Within DFT (r2SCAN), Zr2Rh5In (#55) is found to have a calculated band gap Eg of 0.0 eV.